[r²SCAN] regular Hf-O bond near the interface of orthorhombic HfO2(100) on amorphous SiO2, 0.6 Å into the orthorhombic HfO2 from interface 1, total charge 0, reaction: Hf-O + H2 → Hf-H + H-O (remark: one path at one site in one model; not checked against measurements): relative energy of the initial state (zero: separated neutral site and H2 gas molecule) = 0.11 eV, E_TS relative to neutral site + H2(g) = 1.78 eV, final-state energy relative to the isolated neutral site and gas-phase H2 = 0.96 eV
[rev-vdW-DF2//r2SCAN+rVV10] hydroxylated monoclinic ZrO2(-111), with 4.5 bridging OH per nm², reaction O-H* + Si2Cl6 → O-Si(SiCl3)Cl2* + HCl (first ligand exchange; SiCl3 = trichlorosilyl), 1.33 nm² cell (remark: r2SCAN+rVV10 missed its lab check on barriers; a higher saddle may lie on the way; the saddle covers only part of the step): E_a (from the adsorbed state) = 0.93 eV, barrier height measured from the separated reactants = -1.26 eV, overall barrier E_b (biggest climb from any state to a downstream state, up to and including desorption) = 1.43 eV
[HISS] MgO (Fm-3m), interstitial O, net spin 1 μB at charge +1 and 0 μB at charge 0 (remark: such values missed their lab check): PL FWHM (0 K, electron capture, initial charge +1) = 0.71 eV
[LDA on r2SCAN+rVV10 geometries] wurtzite AlN(0001) capacitor with short-circuited Cr(111) electrodes, thickness 8 cation planes, bcc-Cr strained in plane to the ferroelectric, atomically sharp interfaces, monodomain (remark: not checked against measurements; an electrode reconstructed): out-of-plane electric field in the film (negative when opposite to the polarization) = 2.1 MV/cm